DFT results

Ag₃In₂ (C2/m, No. 12); HSE06; formation energy: 0.01 eV per atom